First-principles data

triclinic Ag2Cl8KNi (#2) by r2SCAN+U+rVV10 → net spin moment 0.0 μB/atom
NaCa2PuTe4 (P2/m) by r2SCAN+rVV10 → net spin moment 0.0 μB/atom
tetragonal Pt4VW (#123) by r²SCAN → net spin moment 0.0 μB/atom
orthorhombic AlBa4Sn3 (#25) by r²SCAN → net spin moment 0.1 μB/atom